We ran ωB97X-D3(BJ) on gaseous F2 (name: fluorine) and found that its F–F distance is 1.380 Å.
We ran ωB97X-D3(BJ) on gaseous F2⁻ (doublet, much stretched, anion of: fluorine) and found that its F–F distance is 1.957 Å.